Cu2 Ge1 Se1 Te2 (Cm, No. 8), Pb_Cu defect, substituted fraction x = 1/12 by HSE06 => calculated E_gap (HOMO-LUMO) 0.000 eV